Computed values

Task: estimate the rev-vdW-DF2 on r2SCAN+rVV10 geometries result for the reaction Si-O + NH3 → Si-NH2 + H-O of one molecule with one Si-O bond in amorphous SiOₓ with x = 1.75 (modelled as Si40O70) (lowest found in a search over such bonds) (remark: barely checked against measurements; the glass is a bond-switching model; probably about 0.2 eV too low, to judge by coupled cluster on molecules).
Answer: E$_{TS}$ (vs. free gas + empty glass) 0.39 eV

Task: estimate the r2SCAN+rVV10 result for threefold-coordinated Si atom bonded to two Si and one O, close to the HfO$_{2}$/Si(001) interface (0.4 Å into the Si from interface 1, the upper (001) face of Si against HfO2, total charge 0, reaction: Si• + HF → Si-F + H) (remark: one path at one site in one model; the released atom ends up bonded, not free; an end point may not be fully relaxed; not checked against measurements).
Answer: energy of the final state with respect to the neutral dangling bond plus free HF -1.31 eV and ΔE(∞), reactants and products each at infinite separation -0.32 eV

Task: estimate the DFT-PBEsol result for N incorporated interstitially at a (111) twin boundary (TB) in MnP-type NiSi (solute coverage of 0.88 nm⁻²) (remark: not checked against measurements).
Answer: segregation energy at the most favorable site relative to the corresponding bulk NiSi site, negative if segregating -1.20 eV

Task: estimate the r2SCAN+rVV10 result for perovskite CaTiO$_{3}$:La,Ga (2 La_Ca + 2 Ga_Ti per 8 f.u.) (single SQS realization in space group Pm, no external stress, a ≤ b ≤ c in the pseudocubic frame) (remark: not checked against measurements).
Answer: lattice constant a 3.829 Å, b-axis length 3.837 Å, lattice constant c 3.841 Å and formula-unit volume 56.41 Å³

Task: estimate the DFT (LDA) result for Pca2₁ ZrO$_{2}$ with Gd on 12.5% and Ta on 12.5% of the cation sites (mechanically free, single Zr$_{24}$Gd$_{4}$Ta$_{4}$O$_{64}$ SQS, monodomain, long axis as 1, polarization as 3, sign of P taken from the fluorite reference) (remark: not checked against measurements).
Answer: effective piezoelectric coefficient d33,f of a clamped film along c -6.09 pm/V

Q: What does r2SCAN-D4//ωB97X-D3(BJ) give for the Cl-loss channel forming Ti(OH)$_{3}$⁻ in DEA to gaseous TiCl(OH)$_{3}$ (remark: not checked against measurements)?
A: The thermochemical threshold at 0 K is 4.38 eV.

Task: estimate the harmonic transition-state theory on optB88-vdW//rev-vdW-DF2 result for the reaction H2O* + O* → 2 OH* on Mo/N-terminated β-Mo2N(001) (remark: the same calculation in rev-vdW-DF2 missed its lab check on barriers; a lower minimum than the products' lies just after the saddle; no saddle, as the path falls straight to the products).
Answer: log10(k$_{rev}$/s⁻¹) at 300 °C, per site at unit coverages 11.3

Task: estimate the DFT (r2SCAN) result for an O interstitial paired with substitutional N in Ge (ground-state configuration in each charge state).
Answer: lowest eigenvalue of the elastic dipole tensor in charge state 0 (positive for lattice expansion) -10.8 eV, intermediate principal elastic dipole component, charge 0 (sign convention: positive = expansive) -3.1 eV and P$_{1}$ in the 0 charge state (elastic dipole principal values ordered P$_{1}$ ≥ P$_{2}$ ≥ P$_{3}$, positive for dilatation of the crystal) 6.7 eV

Q: What does LAK give for Cu2ZrIn (Fm-3m) (r2SCAN structure)?
A: The ballistic conductance per unit area across the (001) plane is 0.527 ×10¹⁵ S/m², the ballistic conductance per unit area across the (110) plane is 0.562 ×10¹⁵ S/m² and the ballistic conductance per unit area across the (111) plane is 0.598 ×10¹⁵ S/m².

Q: What does ωB97M-V/SMD//B3LYP-D4 give for the second transition state in the aqueous cleavage of the Si-O bond of Si(OSiH3)F2-OSiH3 (a cluster model of SiO2) by NH2OH (by its O) (3 further explicit waters, etchant at 1 mol/L, associative path; at this point: Si-O forms)?
A: The WBI of the Si–O bond to the leaving group is 0.63, the IAO partial charge of the central Si is 1.93 e, the intrinsic atomic orbital (IAO) charge of the departing oxygen is -1.01 e and the WBI(Si–O, forming) is 0.08.

Q: What does B3LYP-D4/C-PCM with 12 explicit outer waters give for aqueous [Hf(C2H5O2)(OH)3(H2O)] (octahedral, singlet, ligand bound by 1 alcohol O and 1 alcohol OH, protonated at coordinated alcohol O; ligand, in any protonation state: ethylene glycol)?
A: The mean bond length from Hf to the ligand's alcohol O is 2.114 Å, the mean bond length from Hf to the ligand's alcohol OH is 2.282 Å, the d$_{avg}$(Hf–OH) is 2.033 Å, the Hf–water bond distance (avg.) is 2.310 Å, the number of hydrogen bonds donated to outer-sphere water molecules is 6 and the number of H-bonds accepted by the solute from the outer waters is 6.

Task: estimate the r2SCAN on r2SCAN+rVV10 geometries result for a surface O atom (bonded to H and Zn, and to Zn of the adsorbate; donating an H bond to O; 0.5 Å above the adsorbate-free surface's top heavy atom) beside the adsorbed product of the step O-ZnEt* + H2O → O-Zn(OH)* + C2H6 (earlier: ZnEt2 binds at O-H and loses Et as C2H6) on hydroxylated wurtzite ZnO(0001), with 5.6 bridging OH per nm² (coverage 0.92 per nm²) (remark: the slab has an unscreened polarization field; the product may have lower forms).
Answer: Bader atomic charge q(O) in the electronic ground state -1.31 e and O Bader charge (core-hole state, incl. hole charge) -0.86 e

Q: What does r2SCAN+rVV10 give for the reaction O-H* + Hf(MeCp)2Me2 → O-Hf(MeCp)2Me* + CH4 (Hf(MeCp)2Me2 = dimethylbis(methylcyclopentadienyl)hafnium) at a full inhibitor layer of (dimethylamino)trimethylsilane (bound by SiMe3(NMe2) + H* → SiC3H9* + C2H7N; 2.5 per nm²) on amorphous HfO$_{2}$ with 6.7×10¹⁴ OH/cm² (slab cell with a surface area of 1.19 nm²) (remark: not checked against measurements; a surface atom is drawn up, over an unknown barrier; one patch of a glass that a learned potential made)?
A: The reaction energy to the adsorbed products, relative to the separated reactants is -0.98 eV and the reaction energy including product desorption, relative to the separated reactants is -0.76 eV.

Task: estimate the hybrid DFT (HSE06) result for Au on Si's site in β-Si3N4 (P63/m) (net spin 0 μB at charge -1 and 1 μB at charge -2, in a metastable form at charge -2) (remark: the spin is unsure; such values missed their lab check).
Answer: Franck–Condon relaxation energy in charge state -1 after a vertical transition from charge state -2 0.63 eV, electron–phonon coupling strength (Huang–Rhys factor) in charge state -1, from the geometry of charge state -2 13, effective phonon energy ħΩ in charge state -1, along the -1/-2 configuration coordinate 38 meV, Franck–Condon relaxation energy in charge state -2 after a vertical transition from charge state -1 0.62 eV, electron–phonon coupling strength (Huang–Rhys factor) in charge state -2, from the geometry of charge state -1 13 and effective phonon energy ħΩ in charge state -2, along the -1/-2 configuration coordinate 37 meV

Q: What does PBE0-D3(BJ)/SMD//B3LYP-D4 with no outer waters give for the aqueous conversion of [Bi(C2H3N3)(OH)(H2O)4]²⁺ (pentagonal pyramidal, singlet, ligand bound by 1 ring N, protonated at ring N) to [Bi(C2H3N3)(OH)(H2O)3]²⁺ (square pyramidal, singlet, ligand bound by 1 ring N, protonated at ring N) (balanced by liquid water; ligand, in any protonation state: 1,2,4-triazole) (remark: not checked against measurements)?
A: The standard Gibbs energy difference (products − reactants) at 25 °C is -5.0 kJ mol⁻¹.

Task: estimate the RPBE on rescaled r2SCAN geometries result for a substrate-free layer, 1.24 nm thick, parallel to the (111) plane of Cu (Fm$\bar{3}$m, #225) (slab of 6 atomic layers, ordered N adlayer (9 atoms/nm²) on the top surface).
Answer: Fermi-level DOS normalized per conductor atom 0.405 states/(eV atom)

Q: What does ωB97X-D3(BJ) give for gaseous ZrEt4⁺ (doublet, rearranged, cation of: tetraethylzirconium)?
A: The vibrational zero-point energy is 6.924 eV.

Q: What does LDA on r2SCAN+rVV10 geometries give for In in place of Al at the 180° domain wall on (10-10) in wurtzite AlN (the zigzag inversion boundary IDB*, charge 0, one defect per 93 Å² of wall, wall moving held flat) (remark: not checked against measurements)?
A: The barrier to the wall stepping through the defect in the more favorable direction is 3.185 eV, the ΔE‡ of the domain-wall step through the defect, harder direction is 3.261 eV, the maximum cumulative energy rise as the domain wall passes the defect, easier direction is 3.338 eV, the overall energy barrier for the domain wall to pass the defect, harder direction is 3.341 eV and the barrier to domain-wall motion in the defect-free reference, same wall area is 2.976 eV.

Task: estimate the ωB97M(2)//PBE0-D3(BJ) result for the gas-phase reaction Ta(OMe)5 + NH3 → Ta(NH2)(OMe)4 + MeOH (remark: not checked against measurements).
Answer: enthalpy of reaction at 298 K 47.4 kJ mol⁻¹

Task: estimate the a collision-limit estimate on ωB97M-V//PBE0-D3(BJ) result for the gas-phase reaction ReI3 → ReI2 + I (remark: not checked against measurements).
Answer: upper-limit estimate of log10(k$_{∞}$ / s⁻¹) at T = 200 °C -5.4, upper-limit estimate of log10(k$_{∞}$ / s⁻¹) at T = 300 °C -1.8 and upper-limit estimate of log10(k$_{∞}$ / s⁻¹) at T = 400 °C 0.8

Q: What does r2SCAN on HSE06 geometries give for Cr on Si's site in 4H-SiC (P63mc) (4H polytype, charge -1, spin 3/2, on the quasi-cubic site of Si, about Cs symmetry)?
A: The sum of C atomic spin populations is 0.03 electrons, the sum of Cr atomic spin populations is 2.71 electrons and the sum of Si atomic spin populations is 0.27 electrons.

Task: estimate the rev-vdW-DF2//r2SCAN+rVV10 result for H$_{2}$O/Si(100)-(2×1) with OH and H on opposite ends of each dimer and every OH on the same side of the row (not dissociated, surface concentration 0.85E14 cm-2) (remark: not checked against measurements).
Answer: adsorbate binding energy E$_{b}$ (more negative = stronger binding) -0.66 eV

Q: What does r2SCAN + one-dimensional multiphonon theory with HSE06 coupling give for Re incorporated on the Ga sublattice in ZnGaInO$_{4}$ (P2/m, #10) (cation-ordered structure, total magnetic moment 1 μB for q = +3 and 2 μB for q = +2) (remark: from an extrapolated curve; other routes probably dominate; depends on where the coupling is taken; such values missed their lab check badly, and real capture can be far faster)?
A: The direct multiphonon electron capture cross-section at 300 K, charge state +3 is 9.1e-17 cm².

Q: What does RPBE//rev-vdW-DF2 give for the reaction Ni(tmeda)Cl2* → NiCl2* + tmeda* on Al/Ni-terminated NiAl(110) (tmeda: tetramethylethylenediamine) (remark: may be bound too weakly, as this method favours another spin; the path may rise further; only an estimate, as no saddle converged)?
A: The E$_{TS}$ − E$_{IS}$, with the adsorbed reactant as initial state is 0.53 eV and the apparent activation energy relative to the gas-phase reactant is 0.45 eV.